{"compound": "ordered Zr0.25Ti0.75Zn2", "space_group": "P3m1", "method": "DFT (r2SCAN)", "Zn–Zn nearest-neighbor distance [Å]": 2.47, "nearest-neighbour bond length d(Ti–Zn) [Å]": 2.91, "nearest-neighbour bond length d(Zr–Zn) [Å]": 2.97}
{"compound": "Ba2SrThSe7", "space_group": "Imm2", "method": "r2SCAN+rVV10", "Se–Se nearest-neighbor distance [Å]": 2.37, "nearest-neighbour bond length d(Th–Se) [Å]": 2.94, "nearest-neighbour bond length d(Sr–Se) [Å]": 3.20, "nearest-neighbour bond length d(Ba–Se) [Å]": 3.23}
{"compound": "Sr5Te4S", "space_group": "I4/mmm", "method": "r2SCAN+rVV10", "nearest-neighbour bond length d(Sr–S) [Å]": 3.04, "nearest-neighbour bond length d(Sr–Te) [Å]": 3.22}
{"compound": "La3Pd20Si6", "space_group": "Fm-3m", "method": "DFT (r2SCAN)", "nearest-neighbour bond length d(Pd–Si) [Å]": 2.44, "nearest-neighbour bond length d(La–Pd) [Å]": 2.91}